Computed values

Compound  Symmetry  Theory  Result
monoclinic potassium molybdenum fluoride K₂MoF₅  No. 15  r2SCAN+U  elongation of the Wulff shape 1.3; flatness of the equilibrium crystal habit 1.289; dominant facet family's share of the equilibrium crystal shape (ECS) area 38 %; Wulff-shape surface energy Σγ_hkl A_hkl/ΣA_hkl 0.35 J/m2; formation energy at a particle size of 5 nm -2.921 eV per atom; equilibrium crystal shape (ECS) sphericity Ψ 0.86
orthorhombic Sc₁₂Co₅In intermetallic  No. 71  r²SCAN  elongation of the Wulff shape 1.01; flatness of the equilibrium crystal habit 1.113; dominant facet family's share of the equilibrium crystal shape (ECS) area 15 %; Wulff-shape surface energy Σγ_hkl A_hkl/ΣA_hkl 1.44 J/m2; formation energy at a particle size of 5 nm -0.025 eV per atom; equilibrium crystal shape (ECS) sphericity Ψ 0.97
tetragonal TiCd intermetallic  No. 129  r²SCAN  elongation of the Wulff shape 1; flatness of the equilibrium crystal habit 1.32; dominant facet family's share of the equilibrium crystal shape (ECS) area 30 %; Wulff-shape surface energy Σγ_hkl A_hkl/ΣA_hkl 1.27 J/m2; formation energy at a particle size of 5 nm 0.117 eV per atom; equilibrium crystal shape (ECS) sphericity Ψ 0.94
orthorhombic yttrium scandium antimonide YSc₂Sb  No. 63  r2SCAN+rVV10  elongation of the Wulff shape 1.01; flatness of the equilibrium crystal habit 1.1; dominant facet family's share of the equilibrium crystal shape (ECS) area 46 %; Wulff-shape surface energy Σγ_hkl A_hkl/ΣA_hkl 1.22 J/m2; formation energy at a particle size of 5 nm -0.510 eV per atom; equilibrium crystal shape (ECS) sphericity Ψ 0.94
monoclinic gold fluoride Au₃F₈  No. 14  r2SCAN+rVV10  elongation of the Wulff shape 1.08; flatness of the equilibrium crystal habit 1.87; dominant facet family's share of the equilibrium crystal shape (ECS) area 39 %; Wulff-shape surface energy Σγ_hkl A_hkl/ΣA_hkl 0.37 J/m2; formation energy at a particle size of 5 nm -1.092 eV per atom; equilibrium crystal shape (ECS) sphericity Ψ 0.83
rhombohedral GaAsTe₂  No. 166  r2SCAN+rVV10  elongation of the Wulff shape 1.04; flatness of the equilibrium crystal habit 1; Wulff-shape surface energy Σγ_hkl A_hkl/ΣA_hkl 0.37 J/m2; formation energy at a particle size of 5 nm 0.029 eV per atom
La2Ni5B4  C2/m  r2SCAN+rVV10  elongation of the Wulff shape 1.05; flatness of the equilibrium crystal habit 1.148; dominant facet family's share of the equilibrium crystal shape (ECS) area 25 %; Wulff-shape surface energy Σγ_hkl A_hkl/ΣA_hkl 1.92 J/m2; formation energy at a particle size of 5 nm -0.292 eV per atom; equilibrium crystal shape (ECS) sphericity Ψ 0.93
Ta2Ga  I4/mcm  r²SCAN  elongation of the Wulff shape 1; flatness of the equilibrium crystal habit 1.09; dominant facet family's share of the equilibrium crystal shape (ECS) area 43 %; Wulff-shape surface energy Σγ_hkl A_hkl/ΣA_hkl 2.565 J/m2; formation energy at a particle size of 5 nm 0.024 eV per atom; equilibrium crystal shape (ECS) sphericity Ψ 0.97
hexagonal Zr₃Tc₃SiP₂  No. 189  r²SCAN  elongation of the Wulff shape 1; flatness of the equilibrium crystal habit 1.06; dominant facet family's share of the equilibrium crystal shape (ECS) area 64 %; Wulff-shape surface energy Σγ_hkl A_hkl/ΣA_hkl 2.232 J/m2; formation energy at a particle size of 5 nm -0.876 eV per atom; equilibrium crystal shape (ECS) sphericity Ψ 0.95
tetragonal lithium ytterbium oxide LiYbO₂  No. 141  r²SCAN  elongation of the Wulff shape 1; flatness of the equilibrium crystal habit 1.2; Wulff-shape surface energy Σγ_hkl A_hkl/ΣA_hkl 0.90 J/m2; formation energy at a particle size of 5 nm -2.820 eV per atom; equilibrium crystal shape (ECS) sphericity Ψ 0.89
ThGa2  P6/mmm  r2SCAN+rVV10  elongation of the Wulff shape 1; flatness of the equilibrium crystal habit 1.03; Wulff-shape surface energy Σγ_hkl A_hkl/ΣA_hkl 1.455 J/m2; formation energy at a particle size of 5 nm -0.484 eV per atom; equilibrium crystal shape (ECS) sphericity Ψ 0.92
Cr3Si-type V₃Ge  -  r²SCAN  elongation of the Wulff shape 1; flatness of the equilibrium crystal habit 1; Wulff-shape surface energy Σγ_hkl A_hkl/ΣA_hkl 2.26 J/m2; formation energy at a particle size of 5 nm -0.155 eV per atom; equilibrium crystal shape (ECS) sphericity Ψ 0.98